Computed values

compound	symmetry	system	functional	result	lab value
InAu	P63/mmc, No. 194	-	Meep, on r2SCAN	ER of the wire-grid polarizer (WGP) at 248 nm 11.8 dB; WGP transmission T (λ = 248 nm) 36 %	-
RhLaS3	Pnma, No. 62	-	r²SCAN	high-frequency dielectric constant ε∞ (r2SCAN) 12.74	-
Dy2O3	Ia-3, No. 206	-	PBE0	εs 13	static permittivity = 12.1 (293 K, at 0.5 to 1.5 MHz)
Ga2Ni3Sr	Cmmm, No. 65	-	r²SCAN	net magnetic moment μ 0.0 μB/atom	-
PdCs2C2	P-3m1, No. 164	(10-10) surface plane	r²SCAN	surface energy per unit area 0.2 J m⁻²	-
AgDySi	P-62m, No. 189	-	r²SCAN	theoretical density 8.34 g/cm^3; decomposition energy ΔEd (compound minus competing phases) -43 meV/atom; total density of states (TDOS) at EF 0.13 per eV per atom	-
NaPt3Be2	P4/mmm	-	r²SCAN	bulk modulus B0 135 GPa	-
Rb2CdC2O6	R-3m, No. 166	-	r²SCAN	εs 7	-
HgGaSbTe	I212121	(102) surface	r²SCAN	surface energy per unit area 0.3 J m⁻²	-
InPt4Sc3	Pmma, No. 51	(221) surface plane	r²SCAN	WF 3.9 eV	-
Ta2Ti3C4	C2/m, No. 12	(001) surface plane	r²SCAN	surface energy per unit area 2.3 J m⁻²	-
Zn2Y4O	C2/m, No. 12	-	r²SCAN	theoretical density 5.46 g/cm^3; decomposition energy ΔEd (compound minus competing phases) 53 meV/atom; cohesive energy 4.28 eV per atom; total density of states (TDOS) at EF 0.53 per eV per atom	-